a mean-field microkinetic model on RPBE//rev-vdW-DF2 (worse than guessing on published processes) gives thermal ALD of nickel on a Ni(111) surface from Ni(tmeda)Cl2 (tmeda = N,N,N',N'-tetramethylethylenediamine) followed by (CH3)2NNH2 (doses: 10 Pa for 2 s then 100 Pa for 10 s, with 5 s purges, tmeda: tetramethylethylenediamine) (remark: this model missed its lab check; the model has no sink for the precursor's carbon, so any that stays limits growth; the precursor may be bound too weakly, as this method favours another spin; no growth of Ni, with solid C favoured; that may be false, as this functional puts deposition too far uphill) a net Ni deposition per ALD cycle at 100 °C of 0.00 atoms/nm², a net Ni deposition per ALD cycle at 200 °C of 0.00 atoms/nm² and a net Ni deposition per ALD cycle at 300 °C of 0.028 atoms/nm².
PBEsol ΔSCF on r2SCAN+rVV10 geometries predicts that a Si atom (bonded to 4 O) of intact adsorbed Si(OEt)4 on clean Ge(100)-p(2×2) surface with asymmetric dimers (coverage = 0.78/nm2) (remark: its lab check passed, but had no case like this) has an E_B(Si 2p3/2) (adsorbate-free surface E_vac = 0, calibrated to one experimental line) of 107.59 eV.
ωB97M-V/SMD//B3LYP-D4 predicts that the fourth first-order saddle point for rupture of the Sc-O bond of the Sc(OH)F(H2O)-OSc(OH)2(H2O) cluster (a model of Sc2O3) by HF2⁻ in aqueous solution (3 further explicit waters, etchant at 1 mol/L, a path on which the metal first binds the new group; at this point: Sc-O breaks) has a Sc-O WBO (bond to leaving group) of 0.08, a q_IAO(central Sc) of 1.45 e and a q_IAO(leaving O) of -0.71 e.
rev-vdW-DF2 predicts that an ordered monolayer of the thiol C10H5F17S (R-SH → RS* + H*, R = 1H,1H,2H,2H-perfluorodecyl, H* on a surface anion) on bare tetragonal SrTiO3(001), TiO2-ended (molecules packed at 3.3 per nm², 1 to a cell) (remark: this kind of calculation missed its lab check; such tilts were far too large) has a tilt angle of the tails relative to the surface normal of 39 deg.
HSE06 gives carbon replacing nitrogen neighboring hafnium replacing aluminum (CN–HfAl) in AlN (most favourable atomic arrangement for each defect charge) (remark: not checked against measurements) an algebraically smallest eigenvalue of P_ij, the elastic dipole tensor, in the +1 charge state with E_F at the valence-band edge (positive if the crystal expands) of 12.8 eV, a middle of the three eigenvalues of the elastic dipole P, charge state q = +1, Fermi level pinned at the VBM, P > 0 for expansion of 15.3 eV and a maximum eigenvalue of the elastic dipole tensor P_ij for q = +1 and E_F = E_VBM (positive = expansive) of 15.3 eV.
ωB97M-V/SMD//B3LYP-D4 predicts that the transition state in the aqueous cleavage of the Si-O bond of Si(CH3)3-OH (a cluster model of a low-k organosilicate) by water (3 further explicit waters, in pure water, direct path with no adduct; at this point: Si-O forms, Si-O breaks and 4 H transfers) has a Si-O WBO (bond to leaving group) of 0.38, a q_IAO(central Si) of 1.50 e, a q_IAO(leaving O) of -0.72 e and a Si-O WBO (bond being formed) of 0.29.
ωB97M-V//ωB97X-D3(BJ) gives gaseous Nb(iPr)F3 (name: trifluoro(isopropyl)niobium) (remark: not checked against measurements) a first adiabatic ionization energy of 7.14 eV.
r²SCAN predicts that an O atom (bonded to 3 In and 1 Zn; 3.09 Å from the defect) at interstitial H (charge +1; as a hydroxyl; nearest metals Zn at 2.4 Å, In at 2.6 Å, In at 2.7 Å, In at 2.8 Å and Zn at 2.8 Å) in amorphous In-Zn oxide (In:Zn = 5:1) (remark: such values missed their lab check; a learned potential made the glass) has a NQCC C_Q for ¹⁷O of 4.41 MHz and an EFG tensor asymmetry of 0.60.